DFT results

* formation of SiH3(OH) and SiF2(OH)2 from HF and SiF(OH)2(OSiH3) in aqueous solution, non-ionized species at 1 mol·L⁻¹ in pure water, solvent not modeled explicitly: LC-ωPBE-D3(BJ)/SMD//B3LYP-D4 (remark: checked against only a few measurements; the continuum hydrates HF too weakly) Gibbs free energy of reaction at 25 °C -22.0 kJ mol⁻¹
* gas-phase reaction AsH2(SH) → AsH + H2S: r2SCAN-D4//PBE0-D3(BJ) (remark: not checked against measurements; the products need a change of spin) one-step activation enthalpy at 298 K 195.3 kJ mol⁻¹
* the gas-phase dissociative ionization e⁻ + IrCl2Br2 → IrClBr2⁺ + Cl + 2 e⁻: PBE0-D3(BJ)//ωB97X-D3(BJ) (remark: not checked against measurements; a ground state's spin is unsure) minimum energy thermochemically required for the reaction at 0 K 11.46 eV
* bond scission in NH3* yielding NH2* + H* on Si-terminated TiSi(210) (axes chosen so that b < c < a): r2SCAN+rVV10//rev-vdW-DF2 (remark: the same calculation in rev-vdW-DF2 missed its lab check) activation energy (E_a) relative to the adsorbed reactant state 1.37 eV, saddle-point energy with respect to the gaseous reactant 0.08 eV
* In-substitutional Sn in freestanding ML InSe: r2SCAN+rVV10 with spin–orbit coupling (remark: such values missed their lab check) (+/0) CTL above the VBM 1.46 eV, (+/0) CTL below the CBM 0.59 eV, ε(+1/0) vs. vacuum -4.78 eV, (0/-) CTL above the VBM 1.93 eV, (0/-) CTL below the CBM 0.12 eV, ε(0/-1) vs. vacuum -4.31 eV
* bare (110) face of tungsten, reaction HfCl4 → HfCl3* + Cl* at a full inhibitor layer of methanethiol (bound by MeSH → CH3S* + ½ H2; 8.1 per nm²), less one molecule per cell,, A = 1.48 nm², P = 10 Pa: transition-state theory on rev-vdW-DF2//r2SCAN+rVV10 (remark: not checked against measurements; a higher saddle may lie on the way; a lower path may exist; an unconfirmed saddle; other bonds change too; the inhibitors move aside, over an unknown barrier; the reference layer relaxed to a lower form; with estimated vibrations) common logarithm of the forward reaction rate coefficient (per second, from the adsorbed state) at 250 °C 12.3, log10 of the forward rate per site in s⁻¹ at 250 °C, ignoring the reverse reaction 2.3
* Cl-terminated Si(001)-(2×1), reaction GeCl2(g) + Cl* → GeCl3* (insertion in a surface bond) at a surface Si atom, simulation cell of area 2.36 nm²: HSE06-D3(BJ)//r2SCAN+rVV10 with a CCSD(T) cluster correction (remark: not checked against measurements) ΔE‡ relative to the adsorbed reactants 1.06 eV, TS energy relative to isolated reactants 0.68 eV, reverse activation barrier E_a,r 1.05 eV, overall barrier E_b (biggest climb from any state to a downstream state in the energy diagram) 1.06 eV
* Cu(111)/Si-terminated 3C-SiC(111) coincidence interface containing Cl, Γ = 1/0.72 atoms/nm², 13:9 interface supercell, twisted by 13.9°, SiC lattice strained -1.4% and -1.4%: RPBE (remark: the same calculation in r2SCAN missed its lab check; an idealized interface, with no sites tried inside the SiC; the conductor would break within itself first) Rice-Wang embrittlement energy per solute atom, signed negative for embrittlers and positive for cohesion enhancers, solute ending up on the Cu fracture surface -1.95 eV
* (0001)-oriented wurtzite Al0.67Sc0.33N between shorted (110)-oriented molybdenum electrodes, 8 cation planes thick, ordered alloy with zigzag chains of the rarer cation, bcc Mo strained to fit the film, abrupt single-domain model, planes counted from the interface that the polarization points away from: r2SCAN+rVV10 (remark: not checked against measurements) local cation–anion polar displacement normal to the interface at cation plane 1 0.54 Å, local cation–anion polar displacement normal to the interface at cation plane 2 0.51 Å, local cation–anion polar displacement normal to the interface at cation plane 3 0.52 Å, local cation–anion polar displacement normal to the interface at cation plane 4 0.52 Å, local cation–anion polar displacement normal to the interface at cation plane 5 0.52 Å, local cation–anion polar displacement normal to the interface at cation plane 6 0.52 Å
* Ru (P63/mmc), close-packed steps (A and B in turn) on the (0001) surface, unreconstructed, one layer high: LDA on rescaled PBEsol geometries (remark: the same calculation in r2SCAN+rVV10 missed its lab check; not converged with the slab's thickness or the k-mesh) line energy of an isolated step (extrapolated from terraces 4.7 to 14.0 Å wide) 238.9 meV/Å
* Al- and Nb-codoped o-HfO2 (Pca2₁), Al at 12.5% and Nb at 12.5% of the cation sublattice, cell and ions relaxed to zero stress, single Hf24Al4Nb4O64 SQS cell: DFT (LDA) (remark: not checked against measurements) a lattice parameter 5.184 Å, lattice constant b 4.903 Å, cell parameter c 4.953 Å
* dissociative electron attachment to gas-phase ZnFCl yielding Cl⁻ and ZnF: B2GP-PLYP-D3(BJ)//ωB97X-D3(BJ) (remark: not checked against measurements) minimum energy thermochemically required for the reaction at 0 K 0.78 eV